Calculated properties

## corundum (aluminium oxide), pair made of a silicon atom occupying an aluminum lattice site and the hydrogen interstitial (Si(Al)–H(i)), spin magnetic moments of 0 and 1 μB in charge states +2 and +1, respectively
DD-r2SCAN results
remark: it has rearranged away from the named sites; one charge is never the lowest (negative U); the pair isn't bound at some charges; such values missed their lab check
Franck–Condon shift dFC in charge state +2, from the geometry of charge state +1: 4.68 eV

## borosilicate glass with four B to 15 Si (modelled as Si30B8O72), reaction Si-O + NH3 → Si-NH2 + H-O of one molecule with one Si-O bond, at one 1.61 Å bond picked as typical, with the attacked Si bonded to 4 O, and the leaving O to 2 Si at an angle of 153° to the bond
PBE0-D3(BJ) on r2SCAN+rVV10 geometries results
remark: barely checked against measurements; the glass is a bond-switching model; other bonds change too; probably about 0.2 eV too low, to judge by coupled cluster on molecules; includes the molecule's move from another atom, where it may react more easily
energy barrier relative to the most stable pre-reaction complex at the bond: 2.30 eV

## SiH2I2 adsorbed on Si-terminated Mo3Si(110) precovered with 14.8 F per nm², 1.35 nm² cell
rev-vdW-DF2 results
remark: the surface itself rearranges; the layer rearranges into a lower form than its reference; an adsorbed state may be short-lived; it may split as it lands; may include a further rebuilding of the surface
d_max(I-Si) within the adsorbate: 2.46 Å
Si–H bond length in the adsorbate: 1.48 Å

## gaseous Y(vinyl)3, name: trivinylyttrium
G0W0@ωB97X-D3(BJ)//ωB97X-D3(BJ) results
remark: not checked against measurements
binding energy of occupied level 7, counted from the highest, with levels of like energy grouped: 15.5 eV
binding energy of occupied level 8, counted from the highest, with levels of like energy grouped: 18.6 eV
binding energy of occupied level 9, counted from the highest, with levels of like energy grouped: 23.8 eV
binding energy of occupied level 10, counted from the highest, with levels of like energy grouped: 31.7 eV

## oxygen-vacancy–fluorine complex near the interface of o-Hf0.5Zr0.5O2(100) grown on a-SiO2, a-SiO2 side of interface 1, d = 5.7 Å
DFT-HSE06 results
remark: one site in one model; includes a wider rearrangement of the stack; not checked against measurements
defect passivation reaction energy, F2 molecule chemical-potential reference, exothermic negative, EF at midgap of orthorhombic Hf0.5Zr0.5O2: -4.08 eV
passivation reaction energy (negative if exothermic) from HF, releasing 1/2 H2 (Fermi level at mid-gap of orthorhombic Hf0.5Zr0.5O2): -1.17 eV

## interstitial O in the subsurface of Al/Co-terminated CoAl(110), adsorbate density 4.4 O nm⁻² (3/cell), lowest-energy position of the weakest-bound atom for depths from 2.15 to 4.3 Å, remaining adsorbates on the surface
r2SCAN+rVV10 on rescaled rev-vdW-DF2 geometries results
remark: the same calculation in rev-vdW-DF2 missed its lab check on pure metals; the slab may have a lower magnetic state; magnetic, but relaxed without spin
ΔE vs. O(ads): 3.43 eV

## reaction of HF with Ge(SiH3)(OH)2–SiH3 (model compound for SiGe) that cleaves the Ge–Si linkage in aqueous solution, 2 additional explicit water molecules, 1 M etchant, direct pathway without adduct formation
LC-ωPBE-D3(BJ)/SMD//B3LYP-D4 results
remark: this method missed its lab check
free energy of the pre-reaction complex with respect to the isolated reactants at 25 °C: 21.3 kJ/mol
Gibbs energy of the first transition state relative to the separated reactants (Ge-F forms, Ge-Si breaks and 2 H transfers, 25 °C): 174.0 kJ/mol
Gibbs free energy change from the separated reactants to the bond-cleaved intermediate bearing a new group on the central atom at 25 °C: 159.6 kJ/mol
ΔG(TS2, 2 H transfers) vs. separated reactants at 25 °C: 158.8 kJ/mol
ΔG of the product complex vs. separated reactants (25 °C): -12.4 kJ/mol

## As vacancy near the pseudomorphic Al0.25Ga0.75As/GaAs(001) interface, 0.7 Å into the GaAs from interface 1, site bonded to 4 Ga
TASK results
remark: one site in one model; the same calculation in HSE06 missed its lab check
trap energy ET − EV for the +1/-1 transition, with respect to the GaAs valence band: 0.62 eV

## Mo at the metal/ceramic-type coincidence boundary joining Cu(111) to the Si-terminated (111) face of 3C-SiC, substituting on the most compressed Cu site, one solute atom per 0.72 nm², matched at 13:9 surface cells, rotated by 13.9°, SiC strained by -1.4% and -1.4%
DFT-r2SCAN results
remark: not checked against measurements; an idealized interface, with no sites tried inside the SiC
segregation energy from substitutional solution in bulk copper (negative when the solute is bound): -0.29 eV

## aqueous [PtCl(OH)3]²⁻, square planar, singlet
ωB97M-V/SMD//B3LYP-D4 with no outer waters results
net atomic charge of platinum from intrinsic atomic orbitals: 0.72 e
q_IAO(Cl ligand): -0.67 e
mean IAO fragment charge per hydroxido ligand: -0.68 e
partial charge on the most positive H atom from intrinsic atomic orbital analysis: 0.368 e

## amorphous In-Zn oxide (In:Zn = 1:5), O atom (bonded to 1 In and 3 Zn; 3.17 Å from the defect) at an O vacancy holding one H (charge -1; as H on metal; the missing O was bonded to 4 Zn; nearest metals Zn at 1.9 Å, Zn at 1.9 Å, Zn at 2.0 Å, Zn at 2.5 Å and In at 3.0 Å)
DFT-r2SCAN results
remark: such values missed their lab check; a learned potential made the glass; it may ionize in a larger cell; metals trap two of the electrons, and in HSE06 such forms are almost never as stable as charge +1
¹⁷O NMR quadrupolar coupling parameter C_Q: 2.53 MHz
quadrupolar asymmetry parameter ηQ: 0.51

## pristine cobalt (0001) substrate, Br atom (bonded to Hf, and to Co of the surface; one of 2 alike) of intact adsorbed HfBr4, adsorbed at an areal density of 1.19/nm²
RPBE ΔSCF on r2SCAN+rVV10 geometries results
remark: its lab check passed, but had no case like this
Br 3d5/2 core-level binding energy (CLBE, Fermi-level reference, aligned to one measured peak): 69.03 eV

## amorphous ternary oxide containing gallium and zinc in a mole ratio of 1 to 5, O atom (bonded to 4 Zn at 1.96 to 2.03 Å) (the 3rd highest in coupling of 3 such), quenched structure 7, no defects
HSE06 on r2SCAN geometries results
remark: such values missed their lab check; a learned potential made the glass
¹⁷O NMR quadrupolar coupling parameter C_Q: -2.66 MHz

## IGZO (R3m, rhombohedral), phosphorus atom occupying an oxygen lattice site (P(O)), 1 × 10²⁰ cm⁻³ defects of charge -1 on oxygen sites surrounded by 3 Ga and 1 Zn, ordered structural model, phonon scattering by carriers ignored, mean over crystal directions
HSE06 (partly with r2SCAN force constants) + T-matrix and Boltzmann transport results
remark: the same calculation in r2SCAN missed its lab check on dopants that give free carriers; the defect's scattering is probably a little low; the real, disordered material conducts heat much less well; probably a little high, from the phonon mesh
added lattice thermal resistivity Δ(1/κL) at 300 K: 22 m K/kW

## pristine copper (110) surface, one impact of a neutral 25 eV Ar atom, normal incidence, impact line 1.25 Å from a top Cu atom and 1.01 Å from another Cu atom 1.1 Å below the top, slab at 0 K
r2SCAN molecular dynamics results
remark: not checked against measurements; one trajectory, not a mean
number of original slab bonds still broken between the remaining atoms after relaxation: 4
number of new slab bonds among the atoms that stay, after relaxing: 2

## amorphous indium gallium zinc oxide with an atomic ratio of In:Ga:Zn = 1:1:4, O atom (bonded to 2 In, 1 Ga and 1 Zn; 2.96 Å from the defect) at an O vacancy holding two H (charge +2; as one H on metal and a hydroxyl; the missing O was bonded to 2 In and 2 Zn; nearest metals In at 1.9 Å, Zn at 2.1 Å, Zn at 2.2 Å, Ga at 3.1 Å and In at 3.2 Å)
HSE06 on r2SCAN geometries results
remark: such values missed their lab check; a learned potential made the glass
¹⁷O NMR quadrupolar coupling parameter C_Q: -2.42 MHz

## AlH3(N(CH3)3) on the Al-termination of NiAl(100)
rev-vdW-DF2 results
remark: this method missed its lab check on binding energies
harmonic Gibbs free energy of adsorption at 10 Pa and 200 °C: -1.40 eV
harmonic Gibbs free energy of adsorption at 10 Pa and 300 °C: -1.12 eV
harmonic Gibbs free energy of adsorption at 10 Pa and 400 °C: -0.85 eV

## the reaction Al(C2H5)Cl* → Al(C2H5)* + Cl* on Al/Cu-terminated η2-CuAl(001) (axes b < c < a)
rev-vdW-DF2 results
aluminum-chlorine distance in the activated complex (bond being broken): 3.21 Å
magnitude of the TS imaginary frequency with the slab atoms held fixed: 65 cm^-1
ZPE difference between transition state and initial state: -0.01 eV

## a shorted capacitor of tetragonal (P4mm) PbTiO3 (001) between Au(001) electrodes, 16 cation planes thick, ending in TiO2 below and PbO above, fcc Au strained to fit the film, abrupt single-domain model, polarized toward the top interface, reached by spontaneous reversal from the opposite polarity, planes counted from the interface that the polarization points away from
r2SCAN+rVV10 results
remark: not checked against measurements; the electrode is strained by up to 5.7%
local cation–anion polar displacement normal to the interface at cation plane 1: 0.29 Å
local cation–anion polar displacement normal to the interface at cation plane 2: 0.31 Å
local cation–anion polar displacement normal to the interface at cation plane 3: 0.29 Å
local cation–anion polar displacement normal to the interface at cation plane 4: 0.35 Å
local cation–anion polar displacement normal to the interface at cation plane 5: 0.28 Å
local cation–anion polar displacement normal to the interface at cation plane 6: 0.36 Å

## monolayer MoS2 capped with amorphous Al2O3, S atom (bonded to 3 Mo at 2.38 to 2.39 Å; 3.1 Å from the defect's centre; 1.6 Å into the monolayer MoS2 from the interface) at S on O's site (charge 0; 1.0 Å into the amorphous Al2O3 from the interface) in a stack
HSE06 ΔSCF on HSE06+D3(BJ) geometries results
remark: atoms' shifts narrowly missed their lab check; one small model of the interface
S 2p binding energy shift with respect to the same atom without the defect: -0.08 eV

## Si dangling bond back-bonded to one Ge, one O and one Si near the interface of HfO2/SiO2 on Si0.75Ge0.25(001) pseudomorphically strained to Si, 0.6 Å into the Si0.75Ge0.25 from interface 1, the upper (001) face of Si0.75Ge0.25 against SiO2, total charge +1, reaction: Si-H → bare Si + H on a nearby anion
DFT-r2SCAN results
remark: one path at one site in one model; the end is hardly a minimum; only H's modes are counted, with one too many at the saddle; the same calculation in HSE06 missed its lab check
change in forward barrier height due to zero-point energy, for hydrogen: -0.029 eV
zero-point vibrational energy (ZPVE) correction to the forward barrier height, deuterium case: -0.020 eV
change in reverse barrier height due to zero-point energy, H case: -0.041 eV
zero-point vibrational energy correction to the reverse activation barrier, deuterium isotope: -0.029 eV
change in reaction energy due to zero-point energy, for hydrogen: 0.012 eV
ΔZPE of reaction for D: 0.009 eV

## amorphous indium gallium zinc oxide with an atomic ratio of In:Ga:Zn = 1:3:2, Ga atom (bonded to 4 O; 2.36 Å from the defect) at an O vacancy (charge +2; the missing O was bonded to 3 Ga; nearest metals Ga at 1.9 Å, Ga at 2.1 Å, Ga at 2.4 Å, Ga at 3.3 Å and Ga at 3.3 Å)
LAK on r2SCAN geometries results
remark: such values missed their lab check; a learned potential made the glass; includes a lasting rearrangement of the glass
nuclear quadrupole coupling constant C_Q of ⁷¹Ga: 18.2 MHz

## hydroxylated monoclinic ZrO2(001), with 7.5 bridging OH per nm², band of the O-H stretch of OH bonded to two Zr (3 modes per cell) at the reacting site before the step O-H* + MoO2Cl2 → O-MoO2Cl* + HCl, 1.1 nm² cell
r2SCAN+rVV10 results
remark: not checked against measurements
infrared intensity I⊥ (per cell, field perpendicular to the surface plane): 32 km/mol

## diamond-cubic Ge (Fd-3m), I on Ge's site, charge +1
DFT-PBEsol results
remark: rough, as its electronic state depends on the k-points
I–Ge distance to the 4 nearest Ge neighbors: 2.86 Å

## otherwise bare Al0.5Ga0.5N(10-10), reaction CH3* + H* → CH4(g) (recombinative desorption) at two bonded surface atoms (Ga-CH3 and N-H), 1.27 nm² slab cell
HSE06-D3(BJ)//r2SCAN+rVV10 results
remark: r2SCAN+rVV10 missed its lab check on barriers; one random arrangement of the alloy
ΔE‡: 2.42 eV
reverse reaction barrier relative to the adsorbed product state: 1.01 eV

## reaction NiCp2* → Ni(cyclo[CCHCHCHCH])(Cp)* + H* on Ni/Si-terminated NiSi(111) precovered with 5.2 CH3 per nm², simulation cell of 1.54 nm² in the surface plane
rev-vdW-DF2 results
remark: this method missed its lab check on clean surfaces' barriers; the barrier may be too high, as the path starts above the reactants' lowest state; the layer rearranges into a higher form than its reference, and a lower one may exist
energy barrier for the surface reaction from the adsorbed initial state: 1.34 eV
ETS − E(gas-phase reactant): 0.80 eV
ETS(covered) − ETS(clean), both relative to the gas phase: 1.74 eV

## RhO(chd)* → Rh(chd)* + O* on the Rh(211) surface, chd: 1,3-cyclohexadiene
harmonic transition-state theory on rev-vdW-DF2 results
remark: this method missed its lab check on barriers; an adsorbate's ring lies on the surface, and has nearly left its metal
log10 of the forward rate constant in s⁻¹ at 200 °C: 11.4
log10 of the forward rate constant in s⁻¹ at 300 °C: 11.6
log10 of the forward rate constant in s⁻¹ at 400 °C: 11.7

## bixbyite In2O3 (Ia-3), Se on O's site, net spin 1 μB at charge +5 and 0 μB at charge +4
HISS results
remark: it has rearranged away from the named sites; one charge is never the lowest (negative U); an unsure charge correction; such values missed their lab check
Franck–Condon shift dFC in charge state +5, from the geometry of charge state +4: 1.06 eV
SHR in charge state +5, from the geometry of charge state +4: 43
effective mode energy in charge state +5, one-dimensional +5/+4 configuration coordinate: 21 meV
Franck–Condon shift dFC in charge state +4, from the geometry of charge state +5: 1.13 eV
SHR in charge state +4, from the geometry of charge state +5: 48
effective mode energy in charge state +4, one-dimensional +5/+4 configuration coordinate: 20 meV

## aluminium nitride, pair made of a calcium atom occupying an aluminum lattice site and a germanium atom occupying an aluminum lattice site (Ca(Al)–Ge(Al)), charge +1, spin 1/2, about C1 symmetry, nucleus: Ca with 5 N at 2.17 to 2.90 Å, part of the defect, 2.21 Å from the atom with the most spin
r2SCAN on HSE06 geometries results
calcium-43 NQCC: -3.20 MHz
Voronoi spin population of the atom: 0.048 electrons

## gaseous NbH(CO)4
PBE0-D3(BJ)//ωB97X-D3(BJ) results
singlet–triplet splitting E(T) − E(S): 46.3 kJ/mol

## amorphous ternary oxide containing gallium and zinc in a mole ratio of 1 to 2, O atom (bonded to 4 Zn; 3.69 Å from the defect) at an O vacancy holding two H (charge +2; as one H on metal and a hydroxyl; the missing O was bonded to 1 Ga and 3 Zn; nearest metals Ga at 1.7 Å, Zn at 2.3 Å, Zn at 2.8 Å, Zn at 3.0 Å and Zn at 3.4 Å)
HSE06 on r2SCAN geometries results
remark: such values missed their lab check; a learned potential made the glass
¹⁷O NMR quadrupolar coupling parameter C_Q: 2.74 MHz

## rutile stannic oxide (P42/mnm, tetragonal), pair made of a zinc atom occupying a tin lattice site and a zinc atom occupying a tin lattice site (Zn(Sn)–Zn(Sn)), charge -3, spin 1/2, about Cs symmetry, nucleus: Sn with 6 O at 2.00 to 2.10 Å, 2.1 Å from the atom with the most spin
DD-PBE0 on HSE06 geometries results
Voronoi spin population of the atom: -0.006 electrons